DFT results

Compound	Space group	Method	Result
Cu3TaSe2S2	Cmm2	r²SCAN	average bond length from Se to its 4 closest atoms 2.466 Å
magnesium cadmium mercury selenide MgCd4HgSe6	Cm	r²SCAN	average bond length from Se to its 4 closest atoms 2.649 Å
ZnCd3Te2Se2	Cmm2	LDA	average bond length from Se to its 4 closest atoms 2.582 Å
TiSn3S4Se4	C2/m	r²SCAN	average bond length from Se to its 4 closest atoms 2.898 Å
Ag2In2SeS3	C2	PBE	average bond length from Se to its 4 closest atoms 2.658 Å; average bond length from S to its 4 closest atoms 2.542 Å
Li2H2SeO5	P2_1	PBEsol	average bond length from Se to its 4 closest atoms 1.663 Å
Cd2Zn6S6TeSe	Pm	PBEsol	average bond length from Se to its 4 closest atoms 2.432 Å; average bond length from Te to its 4 closest atoms 2.559 Å
Hg4Zn2Se2STe3	Pm	PBEsol	average bond length from Se to its 4 closest atoms 2.624 Å; average bond length from S to its 4 closest atoms 2.509 Å
Cu2ZnSnSe2S2	P1	PBEsol	average bond length from Se to its 4 closest atoms 2.460 Å
ordered Mg0.75Zn0.25Se	Cm	r²SCAN	average bond length from Se to its 4 closest atoms 2.544 Å